With HSE06 ΔSCF on r2SCAN+rVV10 geometries, we obtain for an O atom (in C3H8O3V; bonded to V; accepting an H bond from O) of the adsorbed product of the step O-VO(OiPr)2* + H2O → O-VO(OH)(OiPr)* + iPrOH (earlier: VO(OiPr)3 binds at O-H and loses OiPr as iPrOH) on SiO<sub>2</sub>(101) (α-cristobalite, single SiOH: 4.9 nm⁻²) (at a coverage of 0.61/nm²) (remark: its lab check passed, but had no case like this; the product may have lower forms) a binding energy E<sub>b</sub> of the oxygen 1s level with respect to the vacuum level of the surface without adsorbates (calibrated to one measured line) of 537.04 eV and an O 1s BE shift from the substrate signal of -0.92 eV.